Simulation summary

When RbCr4O8 (I4/m) is calculated with r2SCAN+U, the enthalpy of formation is -2.18 eV per atom.